DFT results

1. hydrogen interstitial (H_i) in amorphous Sn-Zn oxide with Sn:Zn = 1:2, 154-atom sample no. 5, Fermi level at the conduction band minimum, against ½H2: DD-PBE0 (remark: a learned potential made the glass; not checked against measurements; includes a lasting rearrangement of the glass) formation energy at the energetically preferred site for a hydroxyl beside a pair of trapped electrons, net charge -1 -1.26 eV
2. interstitial hydrogen in amorphous indium–gallium–tin–zinc oxide, In:Ga:Sn:Zn = 2:1:1:2, mean over samples, Fermi level at the conduction band minimum, against ½H2: HISS (remark: a learned potential made the glass; not checked against measurements) formation energy E^f[X^q] of the lowest-energy site, q = +1 -0.95 eV, formation energy of the charge -1 defect at its most stable site, with only hydrides counted in the -1 state 0.51 eV
3. amorphous SnO2 containing an H_i defect, 156-atom sample no. 4, Fermi level at the conduction band minimum, against ½H2: HSE06 (relaxed in HSE06) (remark: a learned potential made the glass; not checked against measurements; includes a lasting rearrangement of the glass) formation energy at the energetically preferred site for a hydroxyl beside a pair of trapped electrons, net charge -1 -0.88 eV
4. hydrogen interstitial (H_i) in amorphous In-Sn oxide with In:Sn = 5:1, 155-atom sample no. 6, Fermi level at the conduction band minimum, against ½H2: DFT-r2SCAN (remark: a learned potential made the glass; not checked against measurements; the trap may ionise in a larger cell; includes a lasting rearrangement of the glass) formation energy at the energetically preferred site for a hydroxyl beside a pair of trapped electrons, net charge -1 1.00 eV
5. H_i in a-In-Sn-Zn-O (In:Sn:Zn = 3:1:2), mean over samples, Fermi level at the conduction band minimum, against ½H2: DFT-HSE06 (remark: a learned potential made the glass; not checked against measurements) formation energy E^f[X^q] of the lowest-energy site, q = +1 -1.33 eV, formation energy of the charge -1 defect at its most stable site, with only hydrides counted in the -1 state 1.11 eV
6. hydrogen interstitial (H_i) in amorphous In-Ge oxide with In:Ge = 5:1, 155-atom sample no. 2, Fermi level at the conduction band minimum, against ½H2: DD-PBE0 (remark: a learned potential made the glass; not checked against measurements; corrected for the glass's own relaxation) formation energy E^f[X^q] of the lowest-energy site, q = +1 -1.54 eV
7. hydrogen interstitial (H_i) in amorphous In-W oxide with In:W = 14:1, 156-atom sample no. 3, Fermi level at the conduction band minimum, against ½H2: DFT-HSE06 (remark: a learned potential made the glass; not checked against measurements; the trap may ionise in a larger cell) formation energy at the energetically preferred site for a hydroxyl beside a pair of trapped electrons, net charge -1 0.41 eV
8. oxygen vacancy in amorphous In–Ga–O (In:Ga = 2:1), 180-atom sample no. 2, Fermi level at the conduction band minimum, against ½O2: HISS (remark: a learned potential made the glass; not checked against measurements) formation energy E^f[X^q] of the lowest-energy site, q = 0 2.77 eV